Calculated properties

Calculations on ScGe2SbTe5 (space group P3m1) (+1.5% biaxial strain in the (0001) plane) with rev-vdW-DF2 yield a length of lattice vector a of 4.277 angstrom, a c lattice constant of 16.85 angstrom, a theoretical density of 5.907 g/cm^3, an average distance from each atom to its closest neighbor of 2.947 angstrom, a shortest Ge nearest-neighbour distance of 2.926 angstrom and a longest Ge bond length in the first coordination shell of 3.119 angstrom.
With DFT-PBEsol, we obtain for Ba2O6SnTi (space group Amm2) (biaxially strained by -0.5% in the (001) plane) a longest Ti bond length in the first coordination shell of 1.942 angstrom and an ε_⊥ (normal to the (001) plane) of 0.311 %.
Calculations on GaInO4Zn (space group R3m) (ε_[0001] = -1.5%, uniaxial) with DFT (LDA) yield a length of lattice vector a of 3.295 angstrom, a c lattice constant of 25.10 angstrom, a theoretical density of 6.627 g/cm^3, an average distance from each atom to its closest neighbor of 1.954 angstrom, a shortest In nearest-neighbour distance of 2.161 angstrom and a longest In bond length in the first coordination shell of 2.171 angstrom. As measured, GaInO4Zn (R-3m) has a density of 6.1 g/cm³ (single crystal, epitaxial film, X-ray reflectivity).
Calculations on ordered Sn0.125Ge0.75Si0.125 (space group R3m) with WC yield an average volume per atom of 24.5 Å³ per atom.
With DFT-PBE, we obtain for Mn3Pt2Si (space group I-42d) a formation energy of -0.29 eV atom⁻¹.
With DFT-PBEsol, we obtain for Ce2NbO8V (space group I-4) a largest single-site spin moment (m_max) of 0.668 μ_B.
With DFT-PBEsol, we obtain for CaCu5-type LaCu5 (space group P6/mmm) a theoretical density of 8.319 g/cm^3, an average distance from each atom to its closest neighbor of 2.575 angstrom, a length of lattice vector a of 5.103 angstrom, a c lattice constant of 4.041 angstrom and a ⟨d⟩ from the La site to its 18 NNs of 3.152 angstrom. In the lab, it shows a = 5.17, c = 4.12 Å (Zn5Ca type).
With DFT-r2SCAN, we obtain for Ge3IrPd3Pt2 (space group Pm) (biaxially strained by +1.5% in the (010) plane) (remark: doubtful) an E(ε) − E(0) of 3.917 meV atom⁻¹.